DFT results

Within r2SCAN on HSE06 geometries, La at the Hf position (LaHf) in hafnon (hafnium orthosilicate) (charge 0, spin 1/2, about C1 symmetry, nucleus: Si with 4 O at 1.61 to 1.66 Å, 2.85 Å from the atom with the most spin) (remark: the defect's images may have set the spin's place) is found to have a site spin magnetisation (Voronoi-cell integration) of -0.004 electrons.
acetylacetone (enol) adsorbed on α-cristobalite SiO2(101) with 4.9 NH2 per nm² (coverage 0.61 per nm², intact) was studied in r2SCAN+rVV10 (remark: the surface is metastable, as it has a lower form), where its surface deformation energy equals 0.07 eV, its adsorbate distortion energy equals 0.03 eV, its adsorbate-surface interaction energy E$_{int}$ at the adsorbed geometry equals -0.72 eV and its ΔE$_c$,nl on adsorption (nonlocal dispersion term) equals -0.30 eV.